aqueous reaction of HCl with Si(NH$_{2}$)$_{3}$–N(SiH$_{3}$)$_{2}$ (a molecular model of silicon nitride) to cleave the Si–N linkage, 3 further explicit waters, etchant at 1 mol/L, its parts already together, direct path with no adduct | r²SCAN-D4/SMD//B3LYP-D4 (remark: this method missed its lab check) | Gibbs energy of the reactant complex relative to the separated reactants (25 °C) -24.6 kJ/mol | Gibbs energy of the transition state relative to the separated reactants (Si-Cl forms and Si-N breaks, 25 °C) 64.7 kJ/mol | Gibbs energy of the product complex relative to the separated reactants (25 °C) -36.8 kJ/mol
OH-terminated a-WO$_{3}$ (4.1 OH/nm²) as a model for tungsten native oxide, reaction [C2H3O2]* + Hf(NMe2)4 → NMe2* + [C2H3O2]Hf(NMe2)3 (Hf(NMe2)4 = tetrakis(dimethylamido)hafnium) at a full inhibitor layer of acetic acid (bound by AcOH + OH* → C2H3O2* + H2O; 3.4 per nm²), 1.46 nm² cell | HSE06-D3(BJ)//r²SCAN+rVV10 (remark: not checked against measurements; from a constrained structure, not a true saddle; its electronic state is in doubt; may be too low, as electrons probably enter the slab's coarsely sampled conduction band; one patch of a glass that a learned potential made) | transition-state energy (relative to the separated reactants) 0.29 eV | activation barrier (from the adsorbed state) 1.61 eV
clean (110) facet of W, reaction [C2H5O]* + Hf(NMe2)4 → NMe2* + [C2H5O]Hf(NMe2)3 (Hf(NMe2)4 = tetrakis(dimethylamido)hafnium) at a full inhibitor layer of ethanol (bound by EtOH → C2H5O* + ½ H2; 6.7 per nm²), 1.48 nm² cell | optB88-vdW//r²SCAN+rVV10 (remark: not checked against measurements; the separated products may be too high) | reaction energy (from the separated reactants to the separated products) 1.05 eV
amorphous InGaZnO_x (In/Ga/Zn molar ratio 4/2/3), Zn atom (bonded to 4 O; 2.00 Å from the defect) at an O vacancy (charge +2; the missing O was bonded to 2 In, 1 Ga and 1 Zn; nearest metals Zn at 2.0 Å, In at 2.2 Å, Ga at 2.3 Å, In at 2.6 Å and Zn at 3.1 Å) | r2SCAN (remark: such values missed their lab check; a learned potential made the glass) | quadrupole coupling C_Q of ⁶⁷Zn 18.4 MHz | field-gradient asymmetry η 0.37
CHCCO_ads on copper (111) | optB88-vdW//rev-vdW-DF2 (remark: the same calculation in rev-vdW-DF2 missed its lab check) | formation energy (against CH4(g), H2O(g) and H2(g)) 5.69 eV
amorphous InGaZnO4 (cooled at 270 K/ps), O atom (bonded to 3 Ga; 3.95 Å from the defect) at interstitial H (charge -1; as H on metal; nearest metals Ga at 1.6 Å, Zn at 3.0 Å, In at 3.0 Å, Zn at 3.1 Å and Ga at 3.2 Å) | r2SCAN (remark: not checked against measurements; a learned potential made the glass; usually not the lowest form at this charge; includes a lasting rearrangement of the glass; without the cell's charged background, about 0.2 eV higher per unit of positive charge; with the core hole its sign may differ) | initial-state O 1s binding-energy shift (relative to its element's mean in the defect-free film) -0.10 eV | initial-state O 1s binding-energy shift (relative to the same atom without the defect) -0.08 eV
Si–Si bond rupture in aqueous medium with HF$_{2}$⁻ as the etching species (silicon represented by the cluster SiH$_{2}$(SiH$_{3}$)–SiH$_{3}$), 3 further explicit waters, etchant at 1 mol/L, associative path | ωB97M-V/SMD//B3LYP-D4 (remark: this method missed its lab check; the change with temperature is unreliable; rough, as its top isn't a saddle) | Gibbs energy barrier at 80 °C (largest rise from the reactants or any minimum reached first) 113.4 kJ/mol | log10 of the Eyring rate per bond in s⁻¹ (80 °C, 1 mol/L of etchant) -3.9
α-Al$_{2}$O$_{3}$, substitutional P impurity at the O site, with the pure elements as reservoirs | HSE06 (remark: not checked against measurements) | formation energy with Fermi level at valence band top (charge 0) 10.86 eV | formation energy with Fermi level at valence band top (charge -1) 15.24 eV